We ran GGA-PBEsol on the (100) face of tetragonal Ga3Zr (space group I4/mmm, no. 139) (5.8 Å thick) and found that its near-Fermi-level density of states (DOS, window half-width ≈ 0.2 eV) is 0.656 states/eV per atom. We ran GGA-PBE on monoclinic NiPtRu2 (space group C2/m, no. 12) and found that its near-Fermi-level density of states (DOS, window half-width ≈ 0.2 eV) is 1.517 states/eV per atom and its ⟨vF⟩ is 2.917 10⁵ m/s. When the (110) face of monoclinic GeBiTe2 (space group P2/m, no. 10) (6.2 Å thick) is calculated with GGA-PBEsol (remark: doubtful), the near-Fermi-level density of states (DOS, window half-width ≈ 0.2 eV) is 0.213 states/eV per atom. When the (10-10) surface of NiPt (space group R-3m) (4.6 Å film) is calculated with DFT-LDA, the near-Fermi-level density of states (DOS, window half-width ≈ 0.2 eV) is 1.929 states/eV per atom, the spin polarization near EF is -45.03 % and the largest local spin magnetic moment μ_spin is 0.804 μB. When the (11-20) surface of TaWN2 (space group P3m1) (7.6 Å film) is calculated with DFT-LDA, the near-Fermi-level density of states (DOS, window half-width ≈ 0.2 eV) is 0.447 states/eV per atom. When Li4Ag2InBi (space group R3m) is calculated with RPBE, the near-Fermi-level density of states (DOS, window half-width ≈ 0.2 eV) is 0.247 states/eV per atom. When the (11-20) face of rhombohedral ZrHf3CN3 (space group R3m, no. 160) (8.1 Å thick) is calculated with GGA-PBE, the near-Fermi-level density of states (DOS, window half-width ≈ 0.2 eV) is 0.469 states/eV per atom. When Heusler InCu2Sc (space group Fm-3m, no. 225) is calculated with GGA-PBEsol, the near-Fermi-level density of states (DOS, window half-width ≈ 0.2 eV) is 0.380 states/eV per atom and the ⟨vF⟩ is 6.050 10⁵ m/s. When an ultrathin sheet of 1T-TiSe2 (layer count 1) is calculated with rev-vdW-DF2, the near-Fermi-level density of states (DOS, window half-width ≈ 0.2 eV) is 0.289 states/eV per atom. When a sheet of TaSn3Se8 (space group P2/m) (2 layers) is calculated with PBE+D3(BJ), the near-Fermi-level density of states (DOS, window half-width ≈ 0.2 eV) is 0.166 states/eV per atom. When the (110) face of orthorhombic NbTiGe2Si2 (space group F222, no. 22) (4.2 Å thick) is calculated with GGA-PBEsol, the near-Fermi-level density of states (DOS, window half-width ≈ 0.2 eV) is 0.476 states/eV per atom. We ran GGA-PBEsol on the (10-10) face of L11 CuNi (3.5 Å thick) and found that its near-Fermi-level density of states (DOS, window half-width ≈ 0.2 eV) is 1.437 states/eV per atom. When the (100) face of orthorhombic TiNb (space group Cmmm, no. 65) (8.1 Å thick) is calculated with rev-vdW-DF2, the near-Fermi-level density of states (DOS, window half-width ≈ 0.2 eV) is 1.342 states/eV per atom. When the (010) face of orthorhombic WTa (space group Cmmm, no. 65) (13.9 Å thick) is calculated with GGA-PBE, the near-Fermi-level density of states (DOS, window half-width ≈ 0.2 eV) is 0.848 states/eV per atom. When hexagonal BiMn (space group P63/mmc, no. 194) is calculated with r²SCAN, the near-Fermi-level density of states (DOS, window half-width ≈ 0.2 eV) is 0.389 states/eV per atom, the ⟨vF⟩ is 6.128 10⁵ m/s, the spin polarization near EF is -0.90 % and the largest local spin magnetic moment μ_spin is 3.775 μB. Measurements on BiMn (P63/mmc) find an ordered moment of 3.8 μB (low-temperature phase (LTP), for Mn, low temperature, approximate, neutron scattering). We ran GGA-PBEsol on the (11-20) face of trigonal NiCoRu (space group P3m1, no. 156) (5.2 Å thick) and found that its near-Fermi-level density of states (DOS, window half-width ≈ 0.2 eV) is 1.730 states/eV per atom, its spin polarization near EF is -22.27 % and its largest local spin magnetic moment μ_spin is 1.792 μB.